{"compound": "Sr5Cu", "space_group": "P4/mmm", "method": "r2SCAN", "formation enthalpy [eV/atom]": 0.05}